{"formula": "LaNbMnGe2", "sg": "I-4m2", "xc": "r2SCAN", "mean net atomic charge of La from Bader analysis [e]": 1.50, "mean net atomic charge of Nb from Bader analysis [e]": 0.72, "mean net atomic charge of Mn from Bader analysis [e]": 0.29, "mean net atomic charge of Ge from Bader analysis [e]": -1.25}
{"formula": "NiRuAs6", "sg": "C2/m", "xc": "r2SCAN", "mean net atomic charge of Ni from Bader analysis [e]": 0.12, "mean net atomic charge of Ru from Bader analysis [e]": 0.00, "mean net atomic charge of As from Bader analysis [e]": -0.02}
{"formula": "Ba6AsSe2I3", "sg": "C2/m", "xc": "r2SCAN+rVV10", "mean net atomic charge of Ba from Bader analysis [e]": 1.29, "mean net atomic charge of As from Bader analysis [e]": -1.96, "mean net atomic charge of Se from Bader analysis [e]": -1.53, "mean net atomic charge of I from Bader analysis [e]": -0.91}
{"formula": "C10H7O5W", "sg": "P-1", "xc": "r2SCAN+rVV10", "mean net atomic charge of W from Bader analysis [e]": 1.51, "mean net atomic charge of H from Bader analysis [e]": 0.10, "mean net atomic charge of C from Bader analysis [e]": 0.37, "mean net atomic charge of O from Bader analysis [e]": -1.19}
{"formula": "FrCr5Te8", "sg": "C2/m", "xc": "r2SCAN+rVV10", "mean net atomic charge of Fr from Bader analysis [e]": 0.78, "mean net atomic charge of Cr from Bader analysis [e]": 1.00, "mean net atomic charge of Te from Bader analysis [e]": -0.72}
{"formula": "KCrSn2Cl8", "sg": "P-1", "xc": "r2SCAN+U+rVV10", "mean net atomic charge of K from Bader analysis [e]": 0.88, "mean net atomic charge of Cr from Bader analysis [e]": 1.65, "mean net atomic charge of Sn from Bader analysis [e]": 1.35, "mean net atomic charge of Cl from Bader analysis [e]": -0.65}
{"formula": "YbPd2Al3", "sg": "P6/mmm", "xc": "r2SCAN", "mean net atomic charge of Yb from Bader analysis [e]": 1.47, "mean net atomic charge of Pd from Bader analysis [e]": -2.55, "mean net atomic charge of Al from Bader analysis [e]": 1.21}
{"formula": "GeTaF7", "sg": "P21/m", "xc": "r2SCAN+rVV10", "mean net atomic charge of Ge from Bader analysis [e]": 1.62, "mean net atomic charge of Ta from Bader analysis [e]": 3.27, "mean net atomic charge of F from Bader analysis [e]": -0.70}
{"formula": "Rb2KCrH6", "sg": "Fm-3m", "xc": "r2SCAN", "mean net atomic charge of Rb from Bader analysis [e]": 0.80, "mean net atomic charge of K from Bader analysis [e]": 0.79, "mean net atomic charge of Cr from Bader analysis [e]": 1.27, "mean net atomic charge of H from Bader analysis [e]": -0.61}
{"formula": "Sc3Pd2Ge4", "sg": "C2/m", "xc": "r2SCAN", "mean net atomic charge of Sc from Bader analysis [e]": 1.57, "mean net atomic charge of Pd from Bader analysis [e]": -0.80, "mean net atomic charge of Ge from Bader analysis [e]": -0.77}
{"formula": "Pa2FePt3Si4", "sg": "P-4m2", "xc": "r2SCAN", "mean net atomic charge of Pa from Bader analysis [e]": 1.82, "mean net atomic charge of Fe from Bader analysis [e]": -0.18, "mean net atomic charge of Pt from Bader analysis [e]": -2.20, "mean net atomic charge of Si from Bader analysis [e]": 0.78}
{"formula": "BaCu6Te6S", "sg": "P2", "xc": "r2SCAN", "mean net atomic charge of Ba from Bader analysis [e]": 1.41, "mean net atomic charge of Cu from Bader analysis [e]": 0.26, "mean net atomic charge of Te from Bader analysis [e]": -0.36, "mean net atomic charge of S from Bader analysis [e]": -0.86}
{"formula": "NaTl2AgF6", "sg": "R3", "xc": "r2SCAN", "mean net atomic charge of Na from Bader analysis [e]": 0.91, "mean net atomic charge of Tl from Bader analysis [e]": 1.40, "mean net atomic charge of Ag from Bader analysis [e]": 0.77, "mean net atomic charge of F from Bader analysis [e]": -0.75}
{"formula": "Ca2GeAs2", "sg": "Cmc21", "xc": "r2SCAN", "mean net atomic charge of Ca from Bader analysis [e]": 1.41, "mean net atomic charge of Ge from Bader analysis [e]": -0.03, "mean net atomic charge of As from Bader analysis [e]": -1.40}
{"formula": "Mg3Pd2Ga4", "sg": "C2/m", "xc": "r2SCAN", "mean net atomic charge of Mg from Bader analysis [e]": 1.60, "mean net atomic charge of Pd from Bader analysis [e]": -1.52, "mean net atomic charge of Ga from Bader analysis [e]": -0.44}
{"formula": "MgInSn2", "sg": "P4/mmm", "xc": "r2SCAN", "mean net atomic charge of Mg from Bader analysis [e]": 1.46, "mean net atomic charge of In from Bader analysis [e]": -0.16, "mean net atomic charge of Sn from Bader analysis [e]": -0.65}
{"formula": "Y3SBr7", "sg": "P3m1", "xc": "r2SCAN+rVV10", "mean net atomic charge of Y from Bader analysis [e]": 2.07, "mean net atomic charge of S from Bader analysis [e]": -1.26, "mean net atomic charge of Br from Bader analysis [e]": -0.71}
{"formula": "Y6BiAs2P3", "sg": "C2/m", "xc": "r2SCAN", "mean net atomic charge of Y from Bader analysis [e]": 1.82, "mean net atomic charge of Bi from Bader analysis [e]": -1.56, "mean net atomic charge of As from Bader analysis [e]": -1.83, "mean net atomic charge of P from Bader analysis [e]": -1.90}
{"formula": "ScZr3", "sg": "Pmm2", "xc": "r2SCAN", "mean net atomic charge of Sc from Bader analysis [e]": 1.13, "mean net atomic charge of Zr from Bader analysis [e]": -0.38}
{"formula": "MnFeCrSe4", "sg": "P4122", "xc": "r2SCAN", "mean net atomic charge of Mn from Bader analysis [e]": 1.13, "mean net atomic charge of Fe from Bader analysis [e]": 1.18, "mean net atomic charge of Cr from Bader analysis [e]": 1.27, "mean net atomic charge of Se from Bader analysis [e]": -0.90}
{"formula": "Sr2Y4Sb3N2", "sg": "I4/mmm", "xc": "r2SCAN+rVV10", "mean net atomic charge of Sr from Bader analysis [e]": 1.40, "mean net atomic charge of Y from Bader analysis [e]": 1.74, "mean net atomic charge of Sb from Bader analysis [e]": -1.97, "mean net atomic charge of N from Bader analysis [e]": -1.94}
{"formula": "MgPtZn", "sg": "P-6m2", "xc": "r2SCAN", "mean net atomic charge of Mg from Bader analysis [e]": 1.62, "mean net atomic charge of Pt from Bader analysis [e]": -1.65, "mean net atomic charge of Zn from Bader analysis [e]": 0.03}
{"formula": "ZrFe6Ge6", "sg": "Immm", "xc": "r2SCAN", "mean net atomic charge of Zr from Bader analysis [e]": 1.52, "mean net atomic charge of Fe from Bader analysis [e]": 0.15, "mean net atomic charge of Ge from Bader analysis [e]": -0.41}
{"formula": "La2Co2Ge", "sg": "C2/c", "xc": "r2SCAN", "mean net atomic charge of La from Bader analysis [e]": 1.21, "mean net atomic charge of Co from Bader analysis [e]": -0.68, "mean net atomic charge of Ge from Bader analysis [e]": -1.06}